Relaxed structures from a DFT study of C on As's site at the As core of the 90° Shockley partial in BAs (F-43m)

They can include metastable forms and reference structures, such as a clean host or a free molecule. Learned potentials proposed many of the starting structures, and made any amorphous part.

The defect in the dipole's cell (As287B288C, charge -2, net moment 1 μB), relaxed in r2SCAN:
576
Lattice="16.5858 -16.6472 0.0114 18.557 16.6472 -0.0169 0 0 13.5337" pbc="T T T"
As 17.33 -14.204 0.024
B 19.241 -13.493 0.024
As 13.285 -11.447 0.016
As 19.156 -11.421 0.017
B 15.238 -10.739 0.018
B 21.072 -10.698 0.011
As 9.282 -8.685 0.016
As 15.206 -8.656 0.014
As 21.044 -8.644 0.008
B 17.165 -7.964 0.013
As 17.187 -5.887 0.014
B 24.94 -5.258 0.016
B 7.256 -5.171 0.01
B 13.266 -5.174 0.01
B 19.152 -5.201 0.008
As 7.189 -3.077 0.003
As 13.347 -3.086 0.012
B 3.21 -2.429 0.024
B 15.363 -2.415 0.013
As 15.579 -0.34 0.027
B 17.565 0.348 0.01
B 0.988 0.354 0.034
As 17.795 2.421 0.012
As 29.989 2.363 0.013
As 6.493 2.494 0.006
As 12.062 2.56 0.024
B 25.826 2.997 0.018
B 19.787 3.111 0.009
B 31.931 3.121 0.009
B 14 3.181 0.011
As 25.849 5.119 0.008
As 14.075 5.231 0.008
As 19.89 5.187 0.008
B 27.839 5.837 0.003
B 16.019 5.905 0.006
B 21.875 5.867 0.01
As 16.049 7.966 0.005
As 21.905 7.955 0.007
B 12.189 8.641 0.008
B 17.991 8.66 0.003
B 23.875 8.65 0.009
As 12.177 10.675 0.019
As 17.971 10.732 0.001
As 23.858 10.748 0.003
B 14.094 11.38 -0.008
B 19.91 11.431 0.001
As 19.831 13.508 0.001
B 26.899 -2.604 0.086
As 2.989 -0.337 0.065
B 6.743 0.397 0.078
As 27.176 -0.604 0.325
B 11.604 0.575 0.299
B 9.951 0.57 0.993
As 9.327 2.548 1.526
B 10.281 -5.124 1.65
As 10.306 -3.005 1.591
As 29.458 -0.546 1.596
B 7.363 5.975 1.643
As 14.408 -14.218 1.71
B 16.334 -13.501 1.714
As 16.239 -11.428 1.709
As 22.042 -11.392 1.693
B 12.256 -10.786 1.707
B 18.175 -10.729 1.707
As 12.238 -8.673 1.7
As 18.142 -8.656 1.704
As 23.932 -8.641 1.678
B 8.291 -7.968 1.708
B 14.214 -7.968 1.707
B 20.083 -7.958 1.702
B 25.873 -7.992 1.695
As 25.87 -5.966 1.704
As 14.235 -5.873 1.707
As 20.105 -5.893 1.701
As 8.29 -5.84 1.697
B 27.805 -5.328 1.739
B 16.22 -5.193 1.707
B 22.055 -5.215 1.695
As 4.24 -3.104 1.718
As 16.313 -3.113 1.707
As 22.133 -3.149 1.694
B 29.693 -2.573 1.697
B 24.083 -2.497 1.682
B 6.197 -2.364 1.73
B 12.392 -2.35 1.685
B 18.312 -2.429 1.697
As 18.497 -0.356 1.696
As 24.255 -0.419 1.687
B 20.503 0.329 1.676
B 33.23 0.342 1.685
B 14.698 0.366 1.728
As 14.9 2.442 1.705
As 20.752 2.398 1.692
As 3.642 2.457 1.708
B 28.871 2.97 1.702
B 16.864 3.125 1.704
B 22.791 3.052 1.691
B 5.518 3.199 1.689
B 11.176 3.317 1.682
As 22.863 5.149 1.694
As 28.829 5.11 1.695
As 16.964 5.197 1.699
As 11.2 5.323 1.688
B 24.862 5.822 1.711
B 13.141 5.94 1.697
B 18.928 5.888 1.699
As 24.878 7.946 1.7
As 13.155 7.976 1.701
As 18.963 7.965 1.697
B 15.086 8.661 1.695
B 20.923 8.658 1.697
As 15.066 10.717 1.693
As 20.907 10.743 1.695
B 16.988 11.42 1.691
B 22.861 11.455 1.695
As 16.903 13.488 1.682
B 18.818 14.199 1.687
As 18.614 16.291 1.696
As 27.8 -3.308 1.773
As 12.731 -0.278 1.77
B 3.964 0.377 1.77
As 26.744 2.298 1.754
As 6.033 -0.264 1.868
B 26.217 0.27 1.876
As 9.846 -0.233 3.029
B 8.349 3.284 3.249
B 9.406 -2.296 3.291
B 30.29 0.302 3.331
As 8.33 5.307 3.314
As 17.333 -14.204 3.405
B 19.242 -13.489 3.408
As 13.285 -11.451 3.398
As 19.154 -11.422 3.399
B 15.238 -10.742 3.399
B 21.073 -10.715 3.393
As 9.28 -8.688 3.397
As 15.207 -8.66 3.397
As 21.042 -8.658 3.392
B 11.251 -7.955 3.387
B 17.166 -7.966 3.396
B 22.973 -7.972 3.378
As 17.189 -5.89 3.396
As 22.98 -5.931 3.39
As 11.259 -5.834 3.369
B 24.92 -5.3 3.393
B 13.256 -5.158 3.399
B 19.152 -5.2 3.394
B 7.307 -5.112 3.398
As 24.942 -3.277 3.403
As 30.635 -3.205 3.404
As 13.319 -3.062 3.408
As 19.244 -3.128 3.394
As 7.296 -2.973 3.393
B 3.19 -2.433 3.401
B 15.356 -2.407 3.406
B 21.21 -2.446 3.393
As 21.382 -0.374 3.385
As 32.299 -0.378 3.36
As 2.97 -0.34 3.416
As 15.561 -0.334 3.442
B 17.572 0.347 3.412
B 23.344 0.277 3.384
B 0.994 0.355 3.393
B 11.789 0.402 3.443
As 23.725 2.341 3.418
As 17.802 2.42 3.394
As 29.975 2.373 3.377
As 12.024 2.492 3.373
As 6.47 2.561 3.395
B 13.975 3.146 3.392
B 19.797 3.106 3.388
B 31.928 3.116 3.379
As 25.845 5.113 3.427
As 14.061 5.212 3.389
As 19.896 5.186 3.387
B 27.84 5.832 3.393
B 16.011 5.893 3.389
B 21.884 5.863 3.388
B 10.25 5.978 3.377
As 10.25 8.001 3.387
As 16.043 7.958 3.387
As 21.915 7.961 3.386
B 12.194 8.642 3.398
B 17.986 8.655 3.387
B 23.89 8.667 3.388
As 12.186 10.673 3.413
As 17.967 10.727 3.384
As 23.885 10.781 3.383
B 14.1 11.387 3.394
B 19.904 11.426 3.384
As 19.819 13.502 3.381
B 15.934 14.182 3.379
B 26.853 -2.609 3.469
B 25.818 2.991 3.462
As 26.655 -0.604 3.678
B 6.925 0.566 3.695
B 8.569 0.562 4.403
As 9.188 2.529 4.928
As 10.293 -3.005 5.041
As 24.278 -0.54 5.016
B 7.371 5.964 5.031
As 14.397 -14.22 5.093
B 16.328 -13.506 5.097
As 16.235 -11.432 5.093
As 22.039 -11.383 5.092
B 12.281 -10.753 5.088
B 18.172 -10.732 5.092
As 12.253 -8.657 5.079
As 18.138 -8.661 5.089
As 23.938 -8.643 5.067
B 8.288 -7.972 5.09
B 14.223 -7.959 5.086
B 20.078 -7.966 5.085
B 25.874 -7.975 5.087
As 14.242 -5.872 5.085
As 20.096 -5.905 5.087
As 25.871 -5.947 5.097
As 8.29 -5.847 5.085
B 27.809 -5.302 5.115
B 16.225 -5.193 5.087
B 22.039 -5.232 5.085
B 10.275 -5.126 5.066
As 27.793 -3.272 5.143
As 22.109 -3.181 5.092
As 4.22 -3.122 5.085
As 16.321 -3.116 5.092
B 24.042 -2.554 5.117
B 29.658 -2.506 5.086
B 6.155 -2.368 5.083
B 18.316 -2.428 5.093
B 12.342 -2.345 5.12
As 18.503 -0.354 5.095
As 29.502 -0.411 5.057
B 20.481 0.335 5.083
B 33.239 0.343 5.061
B 3.845 0.373 5.122
B 14.581 0.372 5.146
As 26.987 2.325 5.144
As 14.885 2.441 5.092
As 20.736 2.405 5.088
As 3.638 2.463 5.09
B 16.86 3.12 5.083
B 22.758 3.072 5.093
B 28.953 3.076 5.092
B 5.522 3.219 5.092
B 11.126 3.188 5.062
As 16.962 5.195 5.081
As 22.851 5.161 5.088
As 28.879 5.164 5.081
As 11.171 5.25 5.068
B 24.847 5.844 5.096
B 13.119 5.906 5.082
B 18.928 5.883 5.079
As 13.143 7.955 5.088
As 18.963 7.961 5.078
As 24.872 7.955 5.084
B 15.081 8.642 5.08
B 20.922 8.651 5.077
As 15.068 10.698 5.078
As 20.903 10.736 5.074
B 16.988 11.417 5.076
B 22.854 11.441 5.074
As 16.911 13.49 5.076
B 18.829 14.2 5.078
As 18.638 16.293 5.071
As 5.798 -0.284 5.174
As 12.499 -0.255 5.242
B 27.547 0.289 5.263
As 8.676 -0.263 6.407
B 9.135 -2.327 6.665
B 23.425 0.249 6.746
B 30.413 0.297 6.729
B 8.347 3.266 6.662
As 8.322 5.296 6.72
As 17.332 -14.204 6.792
B 19.242 -13.492 6.792
As 13.287 -11.445 6.784
As 19.156 -11.42 6.785
B 15.24 -10.737 6.786
B 21.072 -10.697 6.779
As 9.28 -8.686 6.782
As 15.207 -8.655 6.782
As 21.045 -8.644 6.778
B 11.255 -7.966 6.768
B 17.165 -7.963 6.782
B 22.979 -7.954 6.763
As 11.272 -5.857 6.751
As 17.186 -5.887 6.782
As 22.993 -5.908 6.778
B 24.942 -5.258 6.789
B 7.256 -5.171 6.776
B 13.265 -5.174 6.776
B 19.15 -5.2 6.782
As 30.612 -3.219 6.776
As 7.189 -3.078 6.769
As 13.346 -3.086 6.776
As 19.256 -3.128 6.794
B 21.242 -2.451 6.801
B 3.211 -2.429 6.793
B 15.362 -2.415 6.778
As 21.413 -0.381 6.762
As 32.353 -0.376 6.757
As 2.992 -0.336 6.837
As 15.576 -0.34 6.791
B 17.56 0.348 6.775
B 0.994 0.355 6.806
B 6.743 0.398 6.845
As 23.743 2.328 6.767
As 17.793 2.421 6.778
As 29.997 2.368 6.783
As 6.493 2.494 6.774
As 12.063 2.56 6.792
B 25.821 2.986 6.793
B 19.784 3.112 6.776
B 31.937 3.125 6.778
B 14.001 3.18 6.777
As 25.846 5.112 6.777
As 14.075 5.231 6.776
As 19.889 5.188 6.774
B 27.837 5.835 6.769
B 16.019 5.904 6.773
B 21.873 5.868 6.776
B 10.245 5.97 6.759
As 10.241 8.009 6.774
As 16.05 7.965 6.773
As 21.905 7.955 6.772
B 12.188 8.647 6.78
B 23.874 8.65 6.775
B 17.992 8.659 6.77
As 12.176 10.683 6.795
As 17.972 10.731 6.769
As 23.858 10.748 6.769
B 14.097 11.379 6.763
B 19.911 11.431 6.769
As 19.833 13.508 6.77
B 15.922 14.178 6.769
As 24.961 -3.221 6.871
B 26.897 -2.598 6.856
As 27.154 -0.598 7.114
B 11.604 0.575 7.065
B 9.951 0.569 7.759
As 29.454 -0.547 8.315
As 9.327 2.547 8.293
B 10.281 -5.125 8.416
As 10.305 -3.005 8.357
B 7.365 5.984 8.413
As 14.409 -14.216 8.479
B 16.335 -13.5 8.482
As 16.239 -11.428 8.476
As 22.045 -11.386 8.462
B 12.255 -10.786 8.474
B 18.175 -10.727 8.475
As 12.237 -8.674 8.466
As 18.142 -8.657 8.472
As 23.936 -8.629 8.451
B 8.29 -7.968 8.475
B 14.212 -7.969 8.474
B 20.082 -7.956 8.47
B 25.862 -7.95 8.485
As 14.232 -5.874 8.474
As 20.102 -5.895 8.471
As 25.849 -5.901 8.511
As 8.29 -5.84 8.463
B 27.796 -5.311 8.507
B 16.215 -5.194 8.474
B 22.044 -5.216 8.474
As 22.176 -3.163 8.512
As 4.242 -3.103 8.485
As 16.3 -3.114 8.477
B 29.647 -2.574 8.48
B 6.198 -2.364 8.497
B 12.39 -2.351 8.45
B 18.29 -2.429 8.473
As 24.233 -0.481 8.484
As 18.472 -0.354 8.47
As 12.73 -0.28 8.536
B 20.46 0.333 8.45
B 33.23 0.344 8.458
B 3.967 0.379 8.539
B 14.696 0.365 8.495
As 26.736 2.291 8.531
As 14.899 2.442 8.471
As 20.738 2.403 8.464
As 3.644 2.459 8.476
B 28.868 2.973 8.469
B 16.863 3.125 8.47
B 22.777 3.067 8.464
B 5.52 3.203 8.457
B 11.177 3.315 8.452
As 28.827 5.111 8.46
As 16.964 5.197 8.466
As 22.856 5.157 8.464
As 11.201 5.321 8.461
B 24.858 5.823 8.478
B 13.141 5.941 8.465
B 18.927 5.889 8.465
As 24.877 7.946 8.466
As 13.155 7.977 8.47
As 18.964 7.965 8.463
B 15.087 8.66 8.464
B 20.923 8.659 8.463
As 15.066 10.715 8.463
As 20.908 10.744 8.462
B 16.988 11.419 8.46
B 22.862 11.455 8.462
As 16.909 13.487 8.456
B 18.823 14.199 8.46
As 18.616 16.292 8.469
As 27.722 -3.29 8.583
As 6.034 -0.263 8.637
B 26.173 0.262 8.672
B 24.204 -2.642 8.76
As 9.847 -0.234 9.796
B 8.35 3.286 10.016
B 22.996 -7.929 10.145
As 11.258 -5.835 10.137
B 9.406 -2.296 10.058
As 21.35 -0.38 10.142
As 32.271 -0.383 10.116
B 23.304 0.291 10.114
B 30.236 0.302 10.084
As 29.966 2.375 10.142
As 12.025 2.488 10.14
B 31.924 3.114 10.145
As 8.331 5.309 10.08
B 10.248 5.985 10.143
As 19.823 13.502 10.149
B 15.921 14.181 10.143
As 17.335 -14.201 10.173
B 19.246 -13.484 10.175
As 13.281 -11.453 10.164
As 19.16 -11.414 10.166
B 15.236 -10.744 10.165
B 21.081 -10.7 10.159
As 9.279 -8.688 10.164
As 15.205 -8.661 10.163
As 21.058 -8.635 10.158
B 11.249 -7.956 10.153
B 17.163 -7.968 10.163
As 17.184 -5.892 10.162
As 23.02 -5.87 10.155
B 13.253 -5.159 10.166
B 19.143 -5.203 10.16
B 7.308 -5.111 10.165
B 24.914 -4.967 10.162
C 24.932 -3.285 10.172
As 30.616 -3.203 10.168
As 13.313 -3.062 10.176
As 19.23 -3.132 10.16
As 7.297 -2.973 10.16
B 21.188 -2.459 10.156
B 3.193 -2.433 10.169
B 15.345 -2.408 10.174
As 2.97 -0.339 10.185
As 15.552 -0.333 10.212
B 17.558 0.35 10.184
B 0.994 0.357 10.163
B 11.79 0.4 10.211
As 23.711 2.346 10.179
As 17.796 2.423 10.164
As 6.471 2.563 10.162
B 25.81 2.995 10.23
B 13.976 3.144 10.159
B 19.789 3.112 10.157
As 25.841 5.115 10.193
As 14.062 5.211 10.155
As 19.893 5.191 10.156
B 27.837 5.831 10.16
B 16.011 5.892 10.156
B 21.88 5.873 10.155
As 10.245 8.013 10.154
As 16.044 7.957 10.154
As 21.913 7.966 10.153
B 12.191 8.647 10.164
B 17.987 8.654 10.154
B 23.89 8.668 10.155
As 12.176 10.679 10.18
As 17.967 10.727 10.152
As 23.885 10.782 10.15
B 14.091 11.388 10.159
B 19.905 11.426 10.152
B 26.498 -2.732 10.252
As 26.466 -0.65 10.522
B 6.926 0.566 10.462
B 8.57 0.562 11.17
B 24.159 -2.708 11.558
As 24.239 -0.631 11.652
As 9.189 2.529 11.694
As 12.251 -8.658 11.846
As 23.94 -8.633 11.828
B 20.077 -7.965 11.849
B 25.861 -7.937 11.833
As 20.093 -5.908 11.85
As 25.849 -5.888 11.825
B 22.03 -5.239 11.837
B 10.275 -5.126 11.834
As 22.15 -3.201 11.803
As 10.293 -3.005 11.809
B 29.601 -2.508 11.823
B 6.156 -2.368 11.85
As 29.456 -0.418 11.816
B 20.477 0.338 11.843
B 33.214 0.342 11.821
B 22.753 3.085 11.849
B 11.127 3.186 11.826
As 11.173 5.247 11.829
As 16.962 5.196 11.85
As 28.874 5.162 11.848
B 13.12 5.905 11.846
B 18.927 5.885 11.848
B 7.372 5.97 11.796
As 18.963 7.961 11.846
B 15.081 8.642 11.845
B 20.922 8.653 11.846
As 15.065 10.699 11.842
As 20.903 10.736 11.842
B 16.985 11.418 11.841
B 22.855 11.442 11.841
As 16.909 13.491 11.836
B 18.827 14.2 11.84
As 18.625 16.293 11.832
As 14.392 -14.221 11.858
B 16.325 -13.507 11.863
As 16.234 -11.433 11.859
As 22.041 -11.379 11.858
B 12.277 -10.755 11.855
B 18.171 -10.733 11.858
As 18.138 -8.662 11.854
B 8.288 -7.971 11.857
B 14.221 -7.961 11.853
As 14.24 -5.873 11.852
As 8.29 -5.847 11.853
B 27.8 -5.305 11.888
B 16.221 -5.194 11.854
As 27.718 -3.282 11.873
As 4.221 -3.122 11.852
As 16.312 -3.117 11.857
B 18.301 -2.428 11.852
B 12.34 -2.346 11.889
As 18.497 -0.354 11.862
As 5.799 -0.284 11.94
B 3.846 0.374 11.889
B 14.578 0.372 11.917
As 26.978 2.32 11.906
As 14.884 2.441 11.86
As 20.733 2.409 11.852
As 3.639 2.465 11.856
B 16.859 3.121 11.853
B 28.945 3.071 11.857
B 5.523 3.222 11.858
As 22.849 5.17 11.851
B 24.847 5.849 11.862
As 13.143 7.954 11.85
As 24.872 7.958 11.851
As 12.498 -0.255 12.011
B 27.489 0.265 12.026
As 8.676 -0.263 13.174
B 9.135 -2.326 13.433
B 8.347 3.266 13.427
B 11.255 -7.966 13.536
B 22.979 -7.956 13.526
As 11.272 -5.856 13.519
As 22.992 -5.91 13.532
As 24.963 -3.218 13.487
As 30.603 -3.216 13.514
As 19.26 -3.128 13.532
B 21.251 -2.455 13.51
As 21.447 -0.387 13.495
As 32.332 -0.377 13.521
B 23.494 0.258 13.451
B 30.38 0.288 13.501
As 23.76 2.34 13.5
As 8.321 5.295 13.482
B 10.244 5.969 13.512
As 10.241 8.007 13.513
B 15.914 14.179 13.518
